Calculated properties

[HSE06] interstitial O near the interface of SiO2 on Si0.75Ge0.25(001) strained to Si, 0.1 Å into the Si0.75Ge0.25 from interface 1, bonded to 2 Si at charge 0, bonded to 2 Si at charge -2 (remark: one site in one model; one charge is only metastable; its rebonding leaves an atom further out short of a bond; this method missed its lab check): thermodynamic charge transition level ε(0/-1) referenced to the Si0.75Ge0.25 valence band maximum = 3.47 eV, E_CBM(Si0.75Ge0.25) − ε(0/-1) = -2.56 eV, defect level (0/-1) above E_V of a-SiO2 = 7.22 eV, separation between the amorphous SiO2 conduction-band edge and the 0/-1 trap level, E_C − E_t = 0.25 eV, thermodynamic charge transition level ε(0/-2) referenced to the Si0.75Ge0.25 valence band maximum = 2.13 eV, E_CBM(Si0.75Ge0.25) − ε(0/-2) = -1.21 eV